Compound & Space group & System & Theory & Average DOS within approximately ±0.4 eV of the Fermi level [states/eV per atom] \\
\hline
AgIn2Nb & P4/mmm, #123 & neutral niobium interstitial (Nb_i), 32 atoms/cell & optB88-vdW & 0.507 \\